First-principles data

HgTl2Cl2 [Cmcm]
functional: r²SCAN+rVV10
principal EFG component Vzz at the Hg site: -7.19 ×10²¹ V/m²
ηQ(Hg): 0.90
Hg quadrupolar coupling magnitude: 67.3 MHz
highest-frequency Hg NQR line: 37.9 MHz